Computed values

compound & symmetry & case & functional & calculated VBM–CBM gap [eV] \\
\hline
Ti$_2$Cu$_3$Al & Cmmm & (100) surface plane, 8.3 Å thick film & DFT (r2SCAN) & 0.00 \\
CoCrO$_4$ (cobalt(II) chromate) & Cmcm & (110) surface plane, 4.5 Å thick film & hybrid DFT (HSE06) & 3.14 \\
BaMnP & P4/nmm & - & PBEsol+SOC & 0.00 \\
CdGaAsS & R3m & - & DFT (LDA) & 0.31 \\
ZrTiN2 & I41/amd & (001) surface, 4.4 Å film & hybrid DFT (HSE06) & 0.00 \\
BiSb3O2S4 & Cm & - & evGW0@PBEsol & 1.27 \\
MnRh2Ga & Fm-3m & (110) surface, 6.3 Å film & DFT (PBEsol) & 0.00 \\
SrSnF6 & Fm-3m & (001) surface, 4.4 Å film & hybrid DFT (HSE06) & 7.70 \\
LaRh$_4$Sn$_6$ & I$\bar{4}$2m & (001) surface plane, 14.4 Å thick film & rVV10 & 0.00 \\
CaCoGa$_4$ & Pmma & - & hybrid DFT (HSE06) & 0.00 \\
CaFe$_2$Si$_2$ & I4/mmm & - & hybrid DFT (HSE06) & 0.00 \\
Mg$_2$PdAl & P6$_3$/mmc & - & r2SCAN+D3(BJ)-ATM & 0.00 \\
Na2AgCl3 & Immm & (010) surface, 11.1 Å film & HSEsol & 4.19 \\
ordered Cd$_{0.4}$Zn$_{0.6}$S$_{0.4}$Te$_{0.6}$ & R3m & (11$\bar{2}$0) surface plane, 6.3 Å thick film & DFT (r2SCAN) & 2.08 \\
BaAuIn2Ge & I4mm & (100) surface, 7.0 Å film & optB88-vdW & 0.00 \\
Sr2PbO4-type cadmium orthostannate & - & (010) surface plane, 9.9 Å thick film & vdW-DF-cx & 0.74 \\